DFT results

crystal; symmetry; case; method; remark; result
SnSiO3; R-3; neutral missing Sn atom (V_Sn), 30-atom supercell; HSE; -; "computed largest eigenvalue gap in the neighborhood of the Fermi level 3.567 eV; computed highest occupied to lowest unoccupied eigenvalue gap 0.000 eV"
Ni3Pt3Ti2; Pmmm; -; DFT-LDA; -; near-Fermi-level density of states (DOS, window half-width ≈ 0.4 eV) 0.612 states/eV per atom
Mo3WS4Te4; Pmm2; neutral Mo antisite on the Te site (Mo_Te) (next to 3 Mo), 24-atom supercell; r²SCAN; -; "net spin magnetisation per cell 2 μ_B; maximum atom-resolved spin moment 1.746 μ_B"
NbZrO4; C2/m; -; r²SCAN; -; shortest nearest-neighbor distance 1.896 Å
Al2Ga3P4Sb; Imm2; -; PET-OMat-S (machine-learned potential); -; Debye temperature (elastic) 384.5 K
FeMn2Ge; F-43m; (110)-oriented surface, thickness t = 8.0 Å; PET-OMat-S (machine-learned potential); -; specific surface energy 1.93 J/m^2
NiCo2Fe; R3m; (11-20)-oriented surface, thickness t = 7.4 Å; EAM (force field); -; specific surface energy 2.09 J/m^2
Ba4MgIn; P4/mmm; (110) surface, 9.0 Å film; HSE; doubtful: it includes the strain energy of another functional's geometry; specific surface energy 0.38 J/m^2